DFT results

[DFT-LDA] (111)-oriented rock-salt SrO/BaO superlattice, 3 and 1 cation planes in turn, stress-free (remark: not checked against measurements): mixing energy relative to 0.75 rock-salt SrO + 0.25 rock-salt BaO = 31.1 meV per formula unit